According to r2SCAN meta-GGA, the (01-15) surface of Li2CuGa2 (R-3m) has a work function of 2.74 eV.
At the a photovoltaic cell's simulation (drift-diffusion, with HSE06's gap and AMSET on r2SCAN's bands) level, monoclinic Sr3Ga2As4 (C2/c) (light: sun, lifetime: 1, gap: HSE06, bands: semilocal) shows a η_cell under solar irradiation of 12.1 %, a Voc (solar illumination) of 0.65 V, an I_sc per watt of incident sunlight of 256 mA/W and a fill factor under solar illumination of 73 %.
According to r2SCAN+rVV10, orthorhombic RbBa2Bi5 (Cmc21) has a G-modulus of 10 GPa and a Young's modulus of 27 GPa.
At the r2SCAN meta-GGA level, tetragonal BaNdMn2O5 (P4/mmm) shows a bulk modulus B of 135 GPa.